First-principles data

Task: estimate the DFT (r2SCAN) result for NbZrGe₂Sb₂ (space group P4mm) ((001) plane strained biaxially by -1%).
Answer: strain normal to the (001) plane 0.543 %